1. Sc₄TeS₂ [Cmcm, #63]: DFT-r2SCAN maximum first-shell bond length around scandium 2.601 Å
2. YScInN3 [Imm2], -1.5% uniaxial strain along [001]: DFT-PBEsol maximum first-shell bond length around scandium 2.359 Å, average strain perpendicular to the loading direction 0.357 %
3. ordered Y₃Sc₀.₅In₀.₅N₄ [P2/m, #10], +1.6% [100] uniaxial strain: DFT-r2SCAN maximum first-shell bond length around scandium 2.393 Å, average strain perpendicular to the loading direction -0.338 %
4. Sc₆Co₃AsP₂ [C2, #5], at 10 gigapascals: DFT-r2SCAN maximum first-shell bond length around scandium 2.793 Å, volume strain ε_V -7.286 %
5. LaY₂ScP₄ [Imma, #74]: DFT-r2SCAN maximum first-shell bond length around scandium 2.858 Å
6. ordered ScTe₀.₇₅Se₀.₂₅ [Cmmm, #65], +2.4% [100] uniaxial strain: DFT-r2SCAN maximum first-shell bond length around scandium 3.137 Å, average strain perpendicular to the loading direction -0.816 %
7. Sc₂ZrNiCu₂Al₃ [Amm2, #38]: DFT-r2SCAN maximum first-shell bond length around scandium 3.034 Å
8. ScTaCoSi2 [C2/m], +1% biaxial strain in the (010) plane: DFT-r2SCAN maximum first-shell bond length around scandium 3.416 Å, out-of-plane strain normal to (010) -0.896 %
9. Sc₂S₃ [Fddd, #70], (001)-plane biaxial strain: +1.2%: DFT-HSE06 maximum first-shell bond length around scandium 2.637 Å, out-of-plane strain normal to (001) -0.577 %
10. Sc₃CoAg₂ [Cmmm, #65], (001)-plane biaxial strain: +2.4%: DFT-r2SCAN maximum first-shell bond length around scandium 3.518 Å, out-of-plane strain normal to (001) -2.701 %
11. ScSbSe₃ [P2₁/m, #11], (001)-plane biaxial strain: +0.8%: HSE06+D3 maximum first-shell bond length around scandium 2.824 Å, out-of-plane strain normal to (001) -0.671 %
12. Sc₄GeSe₃ [P2/c, #13], (001)-plane biaxial strain: -1%: DFT-r2SCAN maximum first-shell bond length around scandium 2.822 Å, out-of-plane strain normal to (001) 0.835 %